DFT results

Compound, System, Theory, Remark, Result
α-cristobalite SiO2(101) with a single-silanol density of 4.9 nm⁻², "band of the bend of OH bonded to Si (mixed with the motion of the slab's own bonds; Si-O stretch of OH bonded to Si; the lower in wavenumber of 2 such; 2 modes per cell) at the reacting site before the step O-HfCl3* + N2H4 → O-HfCl2(NHNH2)* + HCl (earlier: HfCl4 binds at O-H and loses Cl as HCl), simulation cell of 1.6 nm²", r²SCAN+rVV10, "less sure, as it couples to atoms that were held", share of the named motion in the band 65 %
the reaction H2O* + I* → HI* + OH* on Mo/Si-terminated tetragonal MoSi2(110), -, optB88-vdW//rev-vdW-DF2, the same calculation in rev-vdW-DF2 missed its lab check, activation barrier from the separately adsorbed reactants 0.89 eV
CdF2(111), "reaction Cd* + 2 F* + C2H6(g) → Cd vacancy + CdF(C2H5)(g) + HF(g) at a top Cd atom (originally bonded to 7 F), 1.50 nm² cell", RPBE//r²SCAN+rVV10, r2SCAN+rVV10 missed its lab check on which materials etch, overall reaction energy per atom removed 2.95 eV
HCOOH* → HCO* + OH* on N(CH3)2/Mo(110) (N(CH3)2 precoverage = 2.7 nm⁻²), A = 1.12 nm², rev-vdW-DF2, this method missed its lab check on clean surfaces' barriers; any barrier to entering the layer is left out, energy of the transition state relative to the gas-phase reactant -1.40 eV
reaction Al(C2H5)3* → Al(C2H5)2* + C2H5* on Al-terminated RuAl(100) precovered with 1.9 dmbd per nm², "1.61 nm² cell, dmbd: 2,3-dimethylbutadiene", harmonic transition-state theory on r²SCAN+rVV10//rev-vdW-DF2, "the same calculation in rev-vdW-DF2 missed its lab check on clean surfaces' barriers; the layer rearranges into a higher form than its reference, and a lower one may exist; may be too fast, as any rise to the separated fragments isn't counted", "log10 of the forward rate constant in s⁻¹ (200 °C) -3.9; log10 of the forward rate constant in s⁻¹ (300 °C) -0.8; log10 of the forward rate constant in s⁻¹ (400 °C) 1.4; log10 of the reaction probability per collision from the gas (300 °C, if the layer doesn't block it) -11.7"
bixbyite indium oxide, "N incorporated on the O sublattice adjacent to N incorporated on the O sublattice, charge +2, spin 1, about C2 symmetry, nucleus: O with 4 In at 2.13 to 2.25 Å, 3.5 Å from the atom with the most spin, mean of 2 alike", DFT-HSE06, -, net p spin on the atom (in its PAW sphere) 0.008 electrons
reaction Rh(cod)(Cp)* → Rh(cod)* + (Cp)* on Rh(211) precovered with 11.2 H per nm², "1.78 nm² cell, cod: 1,5-cyclooctadiene", harmonic transition-state theory on rev-vdW-DF2, "this method missed its lab check on clean surfaces' barriers; the barrier may be too high, as the path starts above the reactants' lowest state; may be too fast, as any rise to the separated fragments isn't counted", "log10 of the reaction probability per collision from the gas (300 °C, if the layer doesn't block it) 0.0"
wurtzite gallium nitride, "Si incorporated on the Ga sublattice adjacent to a native N interstitial, ground-state structure at each charge state q", DD-r²SCAN, the pair may not be bound; not checked against measurements, transition level above valence band (+2/+1) 1.25 eV; pressure coefficient of the transition level's height above the valence band (+2/+1) -11 meV/GPa; pressure coefficient of the transition level's depth below the conduction band (+2/+1) 48 meV/GPa
am-HfO2 with a surface OH concentration of 6.7 per nm², "Mo atom (bonded to 4 N, and to 2 O of the surface) of intact adsorbed Mo(NMe2)4, surface coverage 0.84 nm⁻²", r²SCAN ΔSCF on r²SCAN+rVV10 geometries, "its lab check passed, but had no case like this; one small patch, and a learned potential made the glass; a lower magnetic state wasn't used; its calibration, in a metal, may not carry over; at best metastable, as a reacted form is lower; less sure for a transition metal in a compound", "core-level Mo 3d5/2 binding energy (from the vacuum level of the adsorbate-free surface, calibrated to one measured line) 233.48 eV"
the first transition state in the aqueous cleavage of the Si-N bond of Si(NH2)F2-N(SiH3)2 (a cluster model of silicon nitride) by water (helped by NH3), "3 further explicit waters, etchant at 1 mol/L, associative path; at this point: Si-O forms", B3LYP-D4/C-PCM, -, Si-N distance (bond to the leaving group) 1.701 Å; magnitude of the imaginary frequency 44 cm-1; Si-O distance (forming bond) 3.235 Å; angle between the forming bond and the bond to the leaving group 82 degrees
reactant complex of the gas-phase abstraction Cu(P(CH3)3)(acac) + NH2 → Cu(P(CH2)(CH3)2)(acac) + NH3, doublet; acac: acetylacetonate, ωB97M-V//ωB97X-D3(BJ), not checked against measurements, enthalpy at 298 K relative to the separated reactants -105.9 kJ/mol
amorphous In-Ga-Zn oxide (In:Ga:Zn = 1:1:4), "O atom (bonded to 1 In and 3 Zn; 3.91 Å from the defect) at an O vacancy (charge +2; the missing O was bonded to 1 Ga and 3 Zn; nearest metals Ga at 1.8 Å, Zn at 2.0 Å, Zn at 2.3 Å, Zn at 2.5 Å and Ga at 2.9 Å)", LAK on r²SCAN geometries, such values missed their lab check; a learned potential made the glass, quadrupole coupling C_Q of ¹⁷O 2.16 MHz